DFT results

* chromium tetraboride (Immm, orthorhombic), (110) facet, film thickness 9.6 Å: r2SCAN+rVV10 (remark: doubtful) surface energy 2.8 J/m²
* niobium monophosphide (I41md, tetragonal), (110) facet, film thickness 5.9 Å: PBE surface energy 2.1 J/m²
* AgIn (P-6m2), (11-20) surface, 7.9 Å film: PBEsol surface energy 0.5 J/m²
* SrCa5 (C2/m, monoclinic), (100) facet, film thickness 9.7 Å: PET-OMat-S (machine-learned potential) surface energy 0.3 J/m²
* InGa2AsSb2 (P3m1), (11-20) surface, 6.6 Å film: r2SCAN+D4 (remark: doubtful: it includes the strain energy of another functional's geometry) surface energy 0.6 J/m²
* PtNi2Al3 (Cmmm, orthorhombic), (100) facet, film thickness 8.3 Å: rev-vdW-DF2 (remark: doubtful: it includes the strain energy of another functional's geometry) surface energy 1.5 J/m²
* hafnium(IV) oxide (P42/nmc, tetragonal), (100) facet, film thickness 7.2 Å: revPBE (remark: doubtful: it includes the strain energy of another functional's geometry) surface energy 0.9 J/m²
* BaCO3 (Pnma), (001) surface, 17.8 Å film: LDA surface energy 0.7 J/m²
* aluminium, (311) facet, film thickness 6.1 Å: LDA (remark: doubtful: it includes the strain energy of another functional's geometry) surface energy 1.2 J/m² [lab value: Al (Fm-3m): mean surface energy = 1.14 J/m² (in ultra high vacuum or helium)]
* Co3Ru (P63/mmc, hexagonal), (0001) facet, film thickness 6.0 Å: PBEsol surface energy 2.7 J/m²
* CaBi2 (Cmcm, orthorhombic), (001) facet, film thickness 11.3 Å: PET-OMat-S (machine-learned potential) surface energy 0.5 J/m²
* yttrium sesquioxide (R-3c, rhombohedral), (0001) facet, film thickness 15.2 Å: SevenNet-l3i5 (machine-learned potential) surface energy 1.3 J/m² [lab value: Y2O3 (cubic, Ia-3): mean surface energy = 1.66 J/m² (surface enthalpy)]